Simulation summary

compound; system; theory; remark; IAO atomic charge of indium in the electronic ground state [e]
amorphous In3GaZn2O8 with an amorphous Al2O3 overlayer; "In atom (bonded to 4 O at 2.08 to 2.16 Å and 1 N at 2.19 Å; bonded to the added N; 6.4 Å into the amorphous In3GaZn2O8 from the interface) at an O vacancy with added N (charge +1; 7.0 Å into the amorphous In3GaZn2O8 from the interface) in a stack"; HSE06; "one small model of the interface; includes a wider rearrangement of the stack"; 1.14